DFT results

Calculations on ZnMoN2 (P63mc) with DFT (r2SCAN) yield a formation energy of -0.43 eV/atom.

Calculations on ML GeSe on a NbC(100) electrode with r²SCAN+rVV10 yield a unrelaxed work of separation of 0.801 J/m², a spacing of 2.97 Å, a work function of the contact of 3.70 eV and a change of vacuum level on adding the sheet of 0.220 eV.

With r²SCAN+rVV10 with HSE06 band edges, we obtain for the Ba2SnO4(001)/SiC(100) (F-43m) interface, coincidence cell 2 a valence offset (film less substrate) of -2.91 eV and a conduction offset (film less substrate) of -0.715 eV.

With r²SCAN+rVV10 with HSE06 band edges, we obtain for P21/c Ba2Bi2O5(100) on C2/c LuNbO4(110) a valence offset (film less substrate) of 0.744 eV and a conduction offset (film less substrate) of -1.73 eV.

Calculations on Au(111)/SrZn2As2(10-11) with r²SCAN+rVV10 (remark: this method failed a lab check: work of separation) yield a work of separation of 1.21 J/m².

With DFT (r2SCAN), we obtain for RhSi on SiGe(001) an interface energy of 1.19 J/m².

With r²SCAN+rVV10, we obtain for PdCoO2(01-12)/AlP(110) (remark: this method failed a lab check: work of separation) a work of separation of 1.36 J/m².

With r²SCAN+rVV10, we obtain for MgGeAs2(110)/RbSmO2(10-11), coincidence cell 3 a work of separation of 0.744 J/m², a shortest distance across of 1.82 Å and an interface dipole of 3.21 eV.

With r²SCAN+rVV10 with HSE06 band edges, we obtain for the CaAgP(0001)/hexagonal MoTe2(0001) interface a valence offset (film less substrate) of 1.15 eV and a conduction offset (film less substrate) of 0.0883 eV.

Calculations on the MgF2(101)/PbO(100) interface with r²SCAN+rVV10 with HSE06 band edges yield a valence offset (film less substrate) of -5.13 eV and a conduction offset (film less substrate) of 1.60 eV.

Calculations on Im-3m V(110) on Pca21 ZrO2(210), fit 2 with r²SCAN+rVV10 yield a shortest distance across of 2.00 Å and an interface dipole of 1.74 eV.

Calculations on the GaSb(110)/AlF3(11-20) interface with r²SCAN+rVV10 with HSE06 band edges yield a valence offset (film less substrate) of 7.73 eV and a conduction offset (film less substrate) of -2.40 eV.

With r²SCAN+rVV10 with HSE06 band edges, we obtain for a PtTe2/BiITe heterobilayer (remark: unreliable, as it has next to no gap; this method failed a lab check: barrier for holes) a hole barrier from the lower sheet into the upper of -1.19 eV.

Calculations on Ge/Al0.125Ga0.875As0.25P0.5Sb0.25 on Ge(110) with HSE06 with spin–orbit coupling (remark: this method failed a lab check: barrier for electrons) yield an electron barrier from the first layer into the second of 0.311 eV.

With r²SCAN+rVV10 with HSE06 band edges, we obtain for the MgGeAs2(001)/RbLaO2(10-14) interface a valence offset (film less substrate) of 1.36 eV and a conduction offset (film less substrate) of -1.87 eV.

Calculations on bcc W(110)/HfSiO4(101) with r²SCAN+rVV10 (remark: this method failed a lab check: work of separation) yield a work of separation of 2.15 J/m².